Simulation summary

Task: estimate the HSE06 result for N on Si's site with added H near the interface of SiO2 on Si(001) (model 2) (3.1 Å into the Si from interface 1) (remark: one site in one model; not checked against measurements).
Answer: binding energy E_b (> 0 if bound) with respect to the H interstitial 7.0 Å deep in Si, for E_F at the Si VBM 1.52 eV, H binding energy referenced to an interstitial site 7.0 Å inside the Si (Fermi level at the center of the Si bandgap, positive if favorable) 2.27 eV and binding energy relative to interstitial H at a depth of 7.0 Å in the Si (positive if bound) with the Fermi level at the Si conduction band minimum 1.88 eV